| compound | space group | case | method | remark | result | experiment |
|---|---|---|---|---|---|---|
| Pt3Si | C2/m, No. 12 | - | hybrid DFT (HSE06) | - | density of states within about 0.2 eV of the Fermi level 0.140 states/eV per atom | - |
| La2Sc4Sb2S | Cm, No. 8 | on the lattice of La2Sc4As2S | BEEF-vdW | - | density of states within about 0.2 eV of the Fermi level 0.988 states/eV per atom | - |
| PdAg2Se | Cmcm | - | DFT (LDA) | - | density of states within about 0.2 eV of the Fermi level 0.135 states/eV per atom | - |
| AlB2-type zirconium diboride | - | -2% uniaxial strain along [1-100] | DFT (PBEsol) | - | density of states within about 0.2 eV of the Fermi level 0.102 states/eV per atom; energy relative to the unstrained cell 7.145 meV/atom; uniaxial stress, positive in tension -11.58 GPa | - |
| Cu2HgSnS2Te2 | Fmm2 | - | DFT (r2SCAN) | - | density of states within about 0.2 eV of the Fermi level 0.084 states/eV per atom | - |
| BaIr | Cmcm, No. 63 | - | SCAN | - | density of states within about 0.2 eV of the Fermi level 0.561 states/eV per atom | - |
| PtCd4 | Ccce, No. 68 | - | hybrid DFT (HSE06) | - | density of states within about 0.2 eV of the Fermi level 0.351 states/eV per atom | - |
| CrWN2 | Pmm2, No. 25 | +1.6% biaxial strain in the (001) plane, other dimensions held | r2SCAN+rVV10 | - | density of states within about 0.2 eV of the Fermi level 0.679 states/eV per atom; mean Fermi velocity 3.138 10⁵ m/s | - |
| TiSnS2Se2 | C2/m, No. 12 | +0.8% biaxial strain in the (100) plane | vdW-DF | - | density of states within about 0.2 eV of the Fermi level 0.237 states/eV per atom | - |
| ScFeC2 | P4/nmm, No. 129 | - | hybrid DFT (HSE06) | - | density of states within about 0.2 eV of the Fermi level 0.290 states/eV per atom; spin polarisation near the Fermi level -44.59 %; largest spin moment on one atom 2.840 μB | - |
| NbMoS4 | R3m, No. 160 | +3% shear strain between [11-20] and [1-100] | DFT (LDA) | - | density of states within about 0.2 eV of the Fermi level 0.446 states/eV per atom | - |
| Al4SbSe3 | I4/mmm, No. 139 | - | r2SCAN+SOC | - | density of states within about 0.2 eV of the Fermi level 0.345 states/eV per atom | - |
| Hf2FeSi | Amm2, No. 38 | - | r2SCAN+rVV10 | - | density of states within about 0.2 eV of the Fermi level 0.560 states/eV per atom; mean Fermi velocity 2.791 10⁵ m/s | - |
| ordered ScZrSe1.5S1.5 | Pm, No. 6 | - | r2SCAN+SOC | doubtful | density of states within about 0.2 eV of the Fermi level 0.267 states/eV per atom | - |
| corundum-type vanadium(III) oxide | - | +0.5% biaxial strain in the (11-20) plane | DFT (LDA) | - | density of states within about 0.2 eV of the Fermi level 0.651 states/eV per atom; spin polarisation near the Fermi level 51.91 %; largest spin moment on one atom 0.933 μB | unstrained V2O3 (R-3c): ordered moment = 1.2 μB (for V) |
| MnCo2Ga3 | P4/mmm, No. 123 | - | MS1 | - | density of states within about 0.2 eV of the Fermi level 0.385 states/eV per atom; spin polarisation near the Fermi level -11.03 %; largest spin moment on one atom 2.641 μB | - |